Calculated properties

Q: What does Tersoff (force field) give for ordered Si$_{0.5}$Ge$_{0.5}$ (Cm, No. 8)?
A: The mean atomic volume is 21 A^3/atom.